When the reaction B-N + NH3 → B-NH2 + H-N of one molecule with one B-N bond in amorphous SiBCN with 8% H (modelled as Si28B24N54C8H10) (at one 1.45 Å bond picked as typical, with the attacked B bonded to 2 N and 1 C, and the leaving N to 1 B and 2 Si at angles of 104° and 116° to the bond, in the product) is calculated with r²SCAN+rVV10 (remark: the glass is a bond-switching model; other bonds change too; the attacked bond doesn't fully break), the net charge on the attacked B by Bader partitioning is 2.08 e, the QTAIM charge of the leaving N atom is -2.01 e, the Bader charge of the nitrogen from the molecule is -1.62 e and the Bader charge on the transferred H atom is 0.45 e.

We ran r²SCAN+rVV10 on the reaction B-O + H2O → B-OH + H-O of one molecule with one B-O bond in borosilicate glass with four B to 15 Si (modelled as Si30B8O72) (at one 1.36 Å bond picked as typical, with the attacked B bonded to 3 O, and the leaving O to 1 B and 1 Si at an angle of 150° to the bond, before the molecule comes) (remark: the glass is a bond-switching model) and found that its net charge on the attacked B by Bader partitioning is 2.43 e and its QTAIM charge of the leaving O atom is -1.63 e.

We ran r²SCAN+rVV10 on the reaction B-O + HF → B-F + H-O of one molecule with one B-O bond in BPSG (Si28B6P4O75 model, Si:B:P = 14:3:2) (at one 1.37 Å bond picked for a low transition state, with the attacked B bonded to 3 O, and the leaving O to 1 B and 1 Si at an angle of 127° to the bond, at the transition state) (remark: the glass is a bond-switching model) and found that its net charge on the attacked B by Bader partitioning is 2.44 e, its QTAIM charge of the leaving O atom is -1.55 e, its Bader charge of the fluorine from the molecule is -0.77 e and its Bader charge on the transferred H atom is 0.68 e.

We ran r²SCAN+rVV10 on the reaction B-N + H2 → B-H + H-N of one molecule with one B-N bond in trigonally bonded (sp²) a-BN (in the reaction product formed at one typical 1.44 Å bond, where the attacked B had 3 N ligands and the departing N bound 3 B at 110° and 119° to that bond) (remark: the glass is a bond-switching model) and found that its net charge on the attacked B by Bader partitioning is 2.11 e, its QTAIM charge of the leaving N atom is -1.92 e, its q_Bader(attacking H of the molecule) is -0.64 e and its Bader charge on the transferred H atom is 0.42 e.